Computed values

When Hf2MnVPt4 (Cmmm) is calculated with DFT-LDA, the net moment is 0.6 μB per atom.